DFT results

At the rVV10 level, W2MoS6 in P3m1 (biaxially strained by -3% in the (0001) plane) shows an atomic volume of 17.8 Å^3/atom.